pair of neutral B and Cs atoms in vacuum, lowest unrestricted SCF solution located | scalar-relativistic r2SCAN (remark: the basis may hold a barely bound electron too tightly) | expectation value of the S² operator with the atoms 0.15 Å apart: 0.00 | expectation value of the S² operator with the atoms 0.45 Å apart: 2.02
pair of neutral Ne and Cd atoms in vacuum, lowest unrestricted SCF solution located | scalar-relativistic r2SCAN | expectation value of the S² operator with the atoms 3 Å apart: 0.00
pair of neutral Sc and Ni atoms in vacuum, lowest unrestricted SCF solution located | scalar-relativistic r2SCAN | expectation value of the S² operator with the atoms 1.8 Å apart: 0.77
pair of neutral Ar and Hf atoms in vacuum, lowest unrestricted SCF solution located | scalar-relativistic r2SCAN | expectation value of the S² operator with the atoms 2.2 Å apart: 2.21 | expectation value of the S² operator with the atoms 2.4 Å apart: 2.21 | expectation value of the S² operator with the atoms 2.6 Å apart: 2.10 | expectation value of the S² operator with the atoms 2.8 Å apart: 2.11 | expectation value of the S² operator with the atoms 3 Å apart: 2.12 | expectation value of the S² operator with the atoms 3.25 Å apart: 2.12